formula & symmetry & case & method & remark & result \\
\hline
Sc2SeO6 & P212121 & - & r²SCAN & - & BTE-calculated LTC along the a axis at 300 K using r2SCAN 5.44 W/m-K; κ$_{ph}$(300 K) parallel to b from the Peierls–Boltzmann equation at the r²SCAN level 4.14 W/m-K; c-axis lattice thermal conductivity at 300 K from the Boltzmann transport equation with r2SCAN 4.19 W/m-K; thermal-conductivity-weighted median phonon mean free path at 300 K from r2SCAN BTE calculations 26.6 nm; r2SCAN-BTE orientationally averaged lattice thermal conductivity at 300 K in the isotopically pure limit 4.63 W/m-K; relative weight of four-phonon processes in the scattering of heat-conducting phonons at 300 K (r2SCAN Boltzmann transport) 3.1 % \\
K$_3$NdP$_2$O$_8$ & P2$_1$/m & - & the Bethe-Salpeter equation for an X-ray absorption spectrum (on r2SCAN's bands) & - & P K-edge XANES first-peak cross section (BSE) 0.69 Mb \\
ZnMg$_2$Te$_3$ & Cc & - & r2SCAN+rVV10 & - & shear modulus of elasticity 16 GPa; modulus of elasticity 43 GPa \\
CrB-type CoY & Cmcm & - & r²SCAN & - & formation energy from the elements -0.1 eV atom⁻¹ \\
ordered ZnSe$_{0.5}$S$_{0.5}$ & P$\bar{4}$m2 & - & r2SCANh & - & formation energy from the elements -1.0 eV atom⁻¹ \\
CuZnGa4 & P4/mmm & - & r²SCAN & - & D$_{calc}$ 6.95 g/cm^3; energy relative to competing phases 50 meV atom⁻¹; cohesive energy of the solid 2.79 eV atom⁻¹; DOS at E$_F$ 0.28 per eV per atom \\
spinel ZnIn2O4 & Fd-3m & - & HSEsol & - & total magnetic moment per atom 0.0 μB/atom \\
Y$_2$NaF$_7$ & R$\bar{3}$m & - & TASK & - & theoretical direct–fundamental bandgap difference (TASK) 0.02 eV \\
V$_2$Ga$_4$O$_9$ & C2/m & temperature: 300 & Boltzmann equation in r2SCAN & without scattering by spins & κ$_l$,avg at T = 300 K (r²SCAN) 13.37 W/m-K; smallest principal value of the lattice thermal conductivity tensor at 300 K from the Boltzmann transport equation with r²SCAN 11.27 W/m-K; highest-to-lowest directional ratio of lattice thermal conductivity κ$_l$ at 300 K obtained by solving the BTE with r2SCAN force constants 1.44 \\
SnMg$_2$SiAs$_4$ & I$\bar{4}$ & temperature: 300 & HSE & - & phonon thermal conductivity along c at 300 K from Boltzmann transport calculations with the HSE06 hybrid functional 14.19 W/m-K \\
Sn$_3$Te$_4$ & Pm$\bar{3}$m & - & r²SCAN & - & total magnetic moment per atom 0.0 μB/atom \\
Cr$_3$Li$_2$SbO$_8$ & P6$_3$mc & - & r2SCAN+DMFT at 600 K with no U on the anions, paramagnetic, at long wavelengths & - & long-wavelength refractive index from DMFT 2.187 \\